{"compound": "Ga2GeTe", "space_group": "I-42d, tetragonal", "system": "nickel-for-gallium substitution, under the most favorable growth conditions for the defect", "method": "r2SCAN+rVV10 with HSE06 band edges", "midgap formation energy [eV]": 2.15}
{"compound": "GaAl2N3", "space_group": "Cc, monoclinic", "system": "hydrogen at an interstitial site, under the most favorable growth conditions for the defect", "method": "r2SCAN with HSE06 band edges", "midgap formation energy [eV]": 2.06}